{"formula": "tetragonal Ti25MnO52", "sg": "I-4", "xc": "r2SCAN+U", "ΔE_f [eV atom⁻¹]": -3.24}
{"formula": "cubic NbSnO3", "sg": "Fd-3m", "xc": "r2SCAN+rVV10", "ΔE_f [eV atom⁻¹]": -2.22}
{"formula": "Sr3Sc2O5Se", "sg": "P4/mmm", "xc": "r2SCAN", "ΔE_f [eV atom⁻¹]": -3.27}
{"formula": "tetragonal HfSc3H8", "sg": "I4/mmm", "xc": "r2SCAN", "ΔE_f [eV atom⁻¹]": -0.72}
{"formula": "hexagonal Au6Ti", "sg": "P63/m", "xc": "r2SCAN", "ΔE_f [eV atom⁻¹]": -0.17}
{"formula": "tetragonal AlFeSb", "sg": "P4mm", "xc": "r2SCAN+rVV10", "ΔE_f [eV atom⁻¹]": 0.03}
{"formula": "monoclinic Hf2TeO6", "sg": "P21/c", "xc": "r2SCAN+rVV10", "ΔE_f [eV atom⁻¹]": -2.93}
{"formula": "Mn2HfSe4", "sg": "P2/c", "xc": "r2SCAN+rVV10", "ΔE_f [eV atom⁻¹]": -1.16}
{"formula": "orthorhombic CaBaSi", "sg": "Pnma", "xc": "r2SCAN+rVV10", "ΔE_f [eV atom⁻¹]": -0.55}
{"formula": "AuCrSnTe5", "sg": "Pm", "xc": "r2SCAN+rVV10", "ΔE_f [eV atom⁻¹]": -0.24}
{"formula": "V3NiSb5", "sg": "C2/m", "xc": "r2SCAN+rVV10", "ΔE_f [eV atom⁻¹]": -0.09}
{"formula": "orthorhombic La2GeTe4", "sg": "Pnma", "xc": "r2SCAN+rVV10", "ΔE_f [eV atom⁻¹]": -1.25}
{"formula": "tetragonal GaLaCa2S5", "sg": "P4/mmm", "xc": "r2SCAN", "ΔE_f [eV atom⁻¹]": -1.81}
{"formula": "tetragonal FeGe", "sg": "P4/mmm", "xc": "r2SCAN", "ΔE_f [eV atom⁻¹]": 0.30}
{"formula": "ZnFe2GeN4", "sg": "Pc", "xc": "r2SCAN", "ΔE_f [eV atom⁻¹]": -0.22}
{"formula": "triclinic Mn4O8H3", "sg": "P1", "xc": "r2SCAN+U", "ΔE_f [eV atom⁻¹]": -1.70}
{"formula": "hexagonal GaAu2Si2", "sg": "P63/mmc", "xc": "r2SCAN", "ΔE_f [eV atom⁻¹]": 0.06}
{"formula": "tetragonal WCrO4", "sg": "I41md", "xc": "HSE06", "ΔE_f [eV atom⁻¹]": -2.13}
{"formula": "In2CrO3", "sg": "P-3", "xc": "r2SCAN+U", "ΔE_f [eV atom⁻¹]": -1.64}
{"formula": "tetragonal Cr3Tb3Te4", "sg": "P4mm", "xc": "r2SCAN", "ΔE_f [eV atom⁻¹]": -0.80}
{"formula": "RhOF", "sg": "Pmn21", "xc": "r2SCAN+U", "ΔE_f [eV atom⁻¹]": -1.34}
{"formula": "trigonal Ga2Pt2Te5", "sg": "P-3m1", "case": "non-spin-polarized", "xc": "r2SCAN+rVV10", "ΔE_f [eV atom⁻¹]": -0.41}
{"formula": "Ba2TiSiP4", "sg": "C2/m", "xc": "r2SCAN", "ΔE_f [eV atom⁻¹]": -0.83}
{"formula": "hexagonal HfAl2N3", "sg": "P63/mmc", "xc": "r2SCAN", "ΔE_f [eV atom⁻¹]": -1.49}
{"formula": "CaGeP2", "sg": "I-42d", "xc": "r2SCAN+rVV10", "ΔE_f [eV atom⁻¹]": -0.64}
{"formula": "tetragonal GaMn2Ge", "sg": "I4/mmm", "xc": "r2SCAN", "ΔE_f [eV atom⁻¹]": -0.13}
{"formula": "Bi3NbO3", "sg": "P-1", "case": "no spin", "xc": "r2SCAN+rVV10", "ΔE_f [eV atom⁻¹]": -1.51}
{"formula": "orthorhombic Mo2VN4", "sg": "Pnnm", "xc": "r2SCAN", "ΔE_f [eV atom⁻¹]": -0.77}
{"formula": "PtSnO3(CO3)", "sg": "P1", "xc": "r2SCAN+rVV10", "ΔE_f [eV atom⁻¹]": -1.13}
{"formula": "monoclinic Ba2AsO4F", "sg": "P21/c", "xc": "r2SCAN+rVV10", "ΔE_f [eV atom⁻¹]": -2.85}
{"formula": "rhombohedral CuLaO3", "xc": "r2SCAN+U", "ΔE_f [eV atom⁻¹]": -2.27}
{"formula": "Ti7B12", "sg": "Immm", "xc": "r2SCAN", "ΔE_f [eV atom⁻¹]": -1.07}